Calculated properties

KRh$_{3}$B$_{2}$ [P6/mmm] was studied in r²SCAN, where its net spin moment equals 0.00 μB per atom.
CrO [P42/mmc] was studied in r2SCAN+U, where its signed distance to the hull of all other phases (positive above) equals 79 meV per atom.
Within r2SCAN+U, MnFeO(BO$_{3}$) [Pnma] is found to have a bulk modulus K of 151 GPa.
Pb(OH)Cl·2H2O [P21] (no spin) was studied in r2SCAN+rVV10, where its density equals 4.05 g/cm^3 and its cohesive energy (E$_{coh}$) equals 3.60 eV/atom.